{"compound": "L10 CoPt", "space_group": "P4/mmm", "system": "(110) surface, 7.6 Å film", "method": "rVV10", "electron work function [eV]": 5.33}
{"compound": "CdHgSeTe", "space_group": "R3m, #160", "system": "(11-20)-oriented surface, thickness t = 8.9 Å", "method": "PET-OMat-S (machine-learned potential)", "surface energy per unit area [J/m^2]": 0.13}
{"compound": "WMoTe4", "space_group": "C2/m", "system": "sheet, 1 layer", "method": "rev-vdW-DF2", "electron affinity χ [eV]": 3.89}
{"compound": "diamond cubic Si", "space_group": "Fd-3m, #227", "system": "(001)-oriented surface, 4.1 Å film with H-terminated surfaces", "method": "DFT-r2SCAN", "γ (relative to bulk and molecular H2) [J/m^2]": 0.507}
{"compound": "TiN", "space_group": "Immm", "system": "neutral N vacancy, under +1% of biaxial strain in the (110) plane, 32-atom cell, N-rich", "method": "SevenNet-0 (machine-learned potential)", "E_form [eV]": 2.69}
{"compound": "HfO2", "space_group": "P42/nmc, #137", "observed": "HfO2 (phase not stated): smallest direct gap 5.9 eV", "method": "DFT-HSE06", "calculated lowest direct bandgap [eV]": 6.396}
{"compound": "Pt3SeS5", "space_group": "P3m1, #156", "method": "rev-vdW-DF2", "unit cell dimension a [Å]": 3.616, "lattice parameter c [Å]": 14.75}
{"compound": "PtPdGe2", "space_group": "Pmn21, #31", "system": "neutral vacant palladium site (Va_{Pd}), relative to the pure elements, supercell of 32 atoms", "method": "SevenNet-0 (machine-learned potential)", "E_form [eV]": 1.07}
{"compound": "NaAlSi", "space_group": "P4/nmm, #129", "system": "(100)-oriented surface, thickness t = 12.3 Å", "method": "PBE+D3(BJ)", "average DOS within approximately ±0.2 eV of the Fermi level [states/eV per atom]": 0.079}
{"compound": "LuTlAsCl", "space_group": "R3m, #160", "system": "2D form, 1 layer thick", "method": "PBEsol+D3(BJ)", "remark": "doubtful", "ionization energy [eV]": 5.07}
{"compound": "Ge9Sn", "space_group": "R3m, #160", "method": "DFT-r2SCAN", "average DOS within approximately ±0.4 eV of the Fermi level [states/eV per atom]": 0.036}
{"compound": "Al2B2As3Sb", "space_group": "Cm, #8", "method": "SevenNet-l3i5 (machine-learned potential)", "remark": "without LO-TO splitting", "highest Γ-point phonon frequency [cm^-1]": 653}
{"compound": "InBi", "system": "thin (100)-oriented layer, about 12 Å thick, with phosphorus in place of the outermost bismuth", "method": "WC", "electron work function [eV]": 4.14}
{"compound": "Ga4Al2Sb3As3", "space_group": "Cm", "system": "(010) surface, 18.8 Å film", "method": "DFT-PBE", "ionization energy [eV]": 4.50}
{"compound": "Ta2AsP", "space_group": "Imm2, #44", "method": "DFT-PBE", "average DOS within approximately ±0.2 eV of the Fermi level [states/eV per atom]": 0.141}
{"compound": "Ti8C5", "space_group": "R-3m, #166", "system": "oxygen at the carbon position (O_{C}) (site 2 of 3), 1 out of 10", "method": "DFT-r2SCAN", "unit cell dimension a [Å]": 6.100, "lattice parameter c [Å]": 14.86, "⟨d_NN⟩ (dopant site, 6-fold coordination) [Å]": 2.175, "volume change per atom [%]": -0.626}